{"compound": "orthorhombic HfFeP", "space_group": "Pnma", "method": "PBE", "E_form [eV atom⁻¹]": -1.0}
{"compound": "Zr6MnBi2", "space_group": "P-62m", "method": "r²SCAN", "E_form [eV atom⁻¹]": -0.3}
{"compound": "orthorhombic Cr3BC", "space_group": "Cmcm", "method": "PBE", "E_form [eV atom⁻¹]": -0.2}
{"compound": "monoclinic YCu2O4", "space_group": "C2/c", "method": "r²SCAN", "E_form [eV atom⁻¹]": -1.9}
{"compound": "tetragonal LaCdAsO", "space_group": "P4/nmm", "method": "r2SCAN+rVV10", "E_form [eV atom⁻¹]": -2.0}
{"compound": "cubic CsAuHg", "space_group": "F-43m", "method": "PBE", "E_form [eV atom⁻¹]": -0.1}
{"compound": "chalcopyrite TlAgTe2", "method": "HSE06", "E_form [eV atom⁻¹]": -0.2, "measured": "TlAgTe2 (phase not stated): formation enthalpy = -71.5 kJ/mol (298 K, EMF)"}
{"compound": "tetragonal PaCo2Ge2", "space_group": "I4/mmm", "method": "r²SCAN", "E_form [eV atom⁻¹]": -0.5}
{"compound": "tetragonal CuFeSiO4", "space_group": "I-4", "method": "r2SCAN+U", "E_form [eV atom⁻¹]": -1.9}
{"compound": "triclinic TiCCl6F2", "space_group": "P-1", "method": "r2SCAN+rVV10", "E_form [eV atom⁻¹]": -1.5}
{"compound": "orthorhombic CsCoCl4", "space_group": "F222", "method": "r2SCAN+U", "E_form [eV atom⁻¹]": -1.2}
{"compound": "monoclinic CsBiCl6", "space_group": "C2/c", "method": "PBE", "E_form [eV atom⁻¹]": -1.0}
{"compound": "trigonal Li7Ni2As3", "space_group": "P3m1", "method": "r²SCAN", "E_form [eV atom⁻¹]": -0.6}
{"compound": "monoclinic K2TlBiCl6", "space_group": "P2_1", "method": "r2SCAN+rVV10", "E_form [eV atom⁻¹]": -1.7}
{"compound": "Hf2(CN2)N2", "space_group": "P21/c", "system": "no spin", "method": "r²SCAN", "E_form [eV atom⁻¹]": -1.2}
{"compound": "trigonal KLaAl4Si4", "space_group": "P-3m1", "method": "r²SCAN", "E_form [eV atom⁻¹]": -0.3}
{"compound": "tetragonal Cs2AgCuTe4", "space_group": "I-4m2", "method": "r²SCAN", "E_form [eV atom⁻¹]": -0.6}
{"compound": "monoclinic NaAsS2", "space_group": "P2_1/c", "method": "r²SCAN", "E_form [eV atom⁻¹]": -0.7}
{"compound": "triclinic PdBrCl", "space_group": "P-1", "method": "r2SCAN+rVV10", "E_form [eV atom⁻¹]": -0.5}
{"compound": "orthorhombic ScPd2", "space_group": "Immm", "method": "r²SCAN", "E_form [eV atom⁻¹]": -0.8}
{"compound": "monoclinic Li2Fe3OsO8", "space_group": "Cc", "method": "r2SCAN+U", "E_form [eV atom⁻¹]": -1.7}
{"compound": "CaMoN2", "space_group": "P63mc", "method": "r²SCAN", "E_form [eV atom⁻¹]": -1.0}
{"compound": "rhombohedral Sc10GaO9", "space_group": "R-3m", "method": "PBE", "E_form [eV atom⁻¹]": -2.7}
{"compound": "tetragonal Sc3ZrAs3S", "space_group": "P4/mmm", "method": "r²SCAN", "E_form [eV atom⁻¹]": -1.7}